Computed values

amorphous InGaZnO4, 12 non-hydroxyl O atoms (those within 4 Å of the defect) at interstitial H (charge -1; as a hydroxyl; nearest metals Ga at 2.3 Å, In at 2.4 Å, Ga at 2.4 Å, Ga at 2.6 Å and In at 3.0 Å) by r2SCAN (remark: not checked against measurements; a learned potential made the glass; metals trap two of the electrons, and in HSE06 such forms are almost never as stable as charge +1; includes a lasting rearrangement of the glass; without the cell's charged background, about 0.2 eV higher per unit of positive charge) -> average defect-induced change in the initial-state O 1s binding energy of the same atoms -0.09 eV